DFT results

Task: estimate the HSE result for a C atom (bonded to 3 Si at 1.76 to 1.77 Å; 3.2 Å from the defect's centre; 1.5 Å into the 4H-SiC from the interface at the Si face (0001) of 4H-SiC) at a regular C-C bond with added H (charge -1; 0.5 Å into the 4H-SiC from the interface at the Si face (0001) of 4H-SiC) in a stack of SiO$_2$ on the {0001} faces of 4H-SiC (structural model 4) (remark: one small model of the interface; the named bond stays whole, and another breaks).
Answer: intrinsic-atomic-orbital (IAO) charge of C (ground state) -1.26 e